Simulation summary

## Ni-Ag-Al compound Ni2AgAl3 in P3m1, #156
EAM (force field) results
remark: doubtful: it relaxed to a cell whose proportions differ from the given one's by over 8%
arithmetic mean of the Voigt and Reuss shear moduli: 37.40 GPa
isotropic Young's modulus in the Voigt–Reuss–Hill (VRH) scheme: 100.2 GPa
single-crystal elastic constant C11: 160.7 GPa
single-crystal elastic constant C12: 79.27 GPa
single-crystal elastic constant C13: 70.03 GPa
single-crystal elastic constant C33: 174.0 GPa

## indium telluride (In3Te2) in R-3m, #166
PET-MAD-S 1.6 (machine-learned potential) results
arithmetic mean of the Voigt and Reuss shear moduli: 16.52 GPa
isotropic Young's modulus in the Voigt–Reuss–Hill (VRH) scheme: 42.07 GPa
single-crystal elastic constant C11: 54.60 GPa
single-crystal elastic constant C12: 18.16 GPa
single-crystal elastic constant C13: 22.30 GPa
single-crystal elastic constant C33: 43.89 GPa

## Mn-Ru-Ga compound MnRu5Ga4 in P4/mmm, #123
MACE-MPA-0 (machine-learned potential) results
arithmetic mean of the Voigt and Reuss shear moduli: 99.26 GPa
isotropic Young's modulus in the Voigt–Reuss–Hill (VRH) scheme: 256.9 GPa
single-crystal elastic constant C11: 325.3 GPa
single-crystal elastic constant C12: 146.1 GPa
single-crystal elastic constant C13: 146.7 GPa
single-crystal elastic constant C33: 344.4 GPa

## BaNbF6 in Fm-3m
PET-MAD-S 1.6 (machine-learned potential) results
arithmetic mean of the Voigt and Reuss shear moduli: 11.25 GPa
isotropic Young's modulus in the Voigt–Reuss–Hill (VRH) scheme: 31.05 GPa
single-crystal elastic constant C11: 94.99 GPa
single-crystal elastic constant C12: 17.39 GPa
single-crystal elastic constant C44: 3.20 GPa
Hill-averaged Poisson ratio: 0.380